When La4NiGa3 [Pmm2] is calculated with WC (remark: doubtful: it includes the strain energy of another functional's geometry), the formation enthalpy is -0.47 eV/atom.
When GeSiO4 [C2221] is calculated with DFT-PBEsol, the formation enthalpy is -2.24 eV/atom.